LiAlSe2 in P-3m1 / PET-MAD-S 1.6 (machine-learned potential) / bulk modulus: 55 GPa
Sr2Co3O5 in Immm / GGA-PBEsol / formation energy: -1.6 eV per atom
PbSi3 in P-4m2 / MS-PBEl / density of states within about 0.2 eV of the Fermi level: 0.037 states/eV per atom
YSi2 in P6/mmm, uniaxial [1-100] strain of +1.2% / DFT-LDA (remark: doubtful) / energy relative to the unstrained cell: -1.467 meV/atom
ZnIn2SSe3 in P1 / GGA-PBEsol (remark: doubtful) / static dielectric constant: 11
LiTiPtTl in F-43m / HSE / calculated smallest direct gap: 1.840 eV / hole mass (harmonic mean over directions): 0.787 m_e
Ag2Al2SSe3 in C2 / PET-OMAD-S (machine-learned potential) / bulk modulus: 51 GPa
ZnZrIrNi in F-43m / rSCAN / volume: 15 Å³ per atom
LaFeIrSi2 in I-4m2 / MACE-MPA-0 (machine-learned potential) / lowest optical phonon at the zone centre (negative if imaginary): 109.5 cm⁻¹
IrO2 in P42/mnm, uniaxial [001] strain of -1.5% / HSEsol+SOC / density of states within about 0.2 eV of the Fermi level: 0.235 states/eV per atom
Zr3ZnC in Pm-3m / r2SCAN+rVV10 / density of states within about 0.2 eV of the Fermi level: 0.463 states/eV per atom
In6Al2P5As3 in Cm / vdW-DF3-opt2 (remark: doubtful: it includes the strain energy of another functional's geometry) / formation energy: -0.3 eV per atom
chalcopyrite CdGeAs2 in I-42d, uniaxial [110] strain of -3% / AM05 / volume: 25 Å³ per atom
TaNbCN in Pmn21 / MACE-MPA-0 (machine-learned potential) (remark: without LO-TO splitting) / highest zone-center phonon frequency: 680 cm⁻¹
TiVN2 in C2/m / r²SCAN / lattice constant a: 5.110 Å / lattice constant b: 2.952 Å / lattice constant c: 5.085 Å / density: 5.829 g/cm³ / mean distance to the nearest neighbour: 2.079 Å / mean distance from V to its 6 nearest neighbours: 2.077 Å
Cr3FeAl4 in P4/mmm / MS-B86bl (remark: not the ground state) / volume: 14 Å³ per atom
Sr3CaBr8 in I4/mmm / SevenNet-0 (machine-learned potential) / formation energy: -2.2 eV per atom
WPtCd in P4/nmm, -3% biaxial strain in the (001) plane / GGA-PBEsol / lowest optical phonon at the zone centre (negative if imaginary): 35.25 cm⁻¹
Mg2Ge2As3P in C2 / DFT-LDA / hole mass (harmonic mean over directions): 0.176 m_e / energy of mixing from MgGeP2 and MgGeAs2 in the I-42d structure: 2.446 meV/atom
full-Heusler Co2MnGa, uniaxial [111] strain of +4.5% / HSE (remark: doubtful) / energy relative to the unstrained cell: 17.62 meV/atom / uniaxial stress, positive in tension: 8.400 GPa
HgS in Pmmn / HSE / calculated smallest direct gap: 0.750 eV [lab value: HgS (α (cinnabar, hexagonal), P3121): band gap = 2.0 eV]
Nb2Ru2CN in Pm / HISS / density of states within about 0.2 eV of the Fermi level: 0.324 states/eV per atom
GaBP2 in P3m1 / PET-OMAD-S (machine-learned potential) / formation energy: -0.2 eV per atom
MgAuSb in F-43m / optB88-vdW / density of states within about 0.2 eV of the Fermi level: 0.163 states/eV per atom / mean Fermi velocity: 6.980 10⁵ m/s / Drude plasma energy (mean over directions): 2.897 eV / resistivity times mean free path, ρλ (mean over directions): 42.12 10⁻¹⁶ Ω m²
Al5As3Sb2 in Imm2, (001) biaxial strain, ε = +2% / r2SCAN0 / calculated smallest direct gap: 2.298 eV
AuAg3 in Pmm2 / EAM (force field) / volume: 17 Å³ per atom
MoRuIrSi3 in Pmm2 / r²SCAN / density of states within about 0.4 eV of the Fermi level: 0.442 states/eV per atom / highest zone-centre vibration of the computed cell: 370.9 cm⁻¹
Ta2Ru in P-3m1 / PET-MAD-S 1.6 (machine-learned potential) / formation energy: -0.3 eV per atom
CuAgCdGeS3Se in P1 / BEEF-vdW / energy of mixing from Ag2CdGeS3Se and Cu2CdGeS3Se in the Cm structure: 1.871 meV/atom
Cu2CdGeSeTe3 in Cm, (001) biaxial strain, ε = +1.5% / MACE-MPA-0 (machine-learned potential) / lowest optical phonon at the zone centre (negative if imaginary): 45.80 cm⁻¹
FeMo3Al2 in P3m1 / MACE-MPA-0 (machine-learned potential) (remark: not the ground state) / transverse speed of sound in a polycrystal: 2.727 km/s / elastic Debye temperature: 375.0 K
anti-CdI2-type Ta2C, (11-20) biaxial strain, ε = +1.6% / GGA-PBEsol (remark: without LO-TO splitting) / highest zone-center phonon frequency: 667 cm⁻¹